{"compound": "Sc2 Ti1 Zn6", "space_group": "No. 191", "method": "PBEsol", "B0 [GPa]": 96}